Compound & Space group & Case & Theory & Result & observed \\
\hline
B1 hafnium mononitride & - & under biaxial strain of -2.4% in the (110) plane & PBEsol & mass per unit volume 14.44 g cm⁻³; mean NN distance 2.197 Å; minimum first-shell coordination distance d_min of Hf 2.197 Å; d_max from Hf to its first coordination shell 2.245 Å; strain along the (110) plane normal 1.871 % & unstrained HfN (Fm-3m): density = 14 g/cm³ (theoretical density) \\
ScAl2N3 & I-4m2 & -0.5% uniaxial strain along [110] & PBEsol on HSE06 bands with spin–orbit coupling & directionally averaged electron mobility at 300 K 454.6 cm2/V·s; electron mobility along the stress direction at 300 K 467.4 cm2/V·s; average electron mobility perpendicular to the stress at 300 K 448.1 cm2/V·s; directionally averaged hole mobility at 300 K 22.70 cm2/V·s; hole mobility along the stress direction at 300 K 19.87 cm2/V·s; mean hole mobility transverse to the applied stress at 300 K 24.11 cm2/V·s & - \\
CaMg2SbAs & P3m1 & 1 + 1 superlattice & PBEsol & formation energy per atom -0.81 eV/atom & - \\
rock-salt scandium mononitride & - & -3.6% (001) biaxial strain, out-of-plane dimension fixed & CHGNet 0.3.0 (machine-learned potential) & E(ε) − E(0) 37.12 meV per atom; mean in-plane stress (negative in compression) -17.35 GPa & - \\